Simulation summary

MgCd3Te4 (I-42m) by DFT-r2SCAN → crystallographic density D<sub>x</sub> 5.19 g cm⁻³, energy above the lowest-energy combination of other phases 2 meV atom⁻¹, cohesive energy 2.44 eV atom⁻¹
V2Mn (P-3m1), interstitial H by DFT-r2SCAN → change in the cell's net magnetic moment due to a single hydrogen interstitial 0.16 μB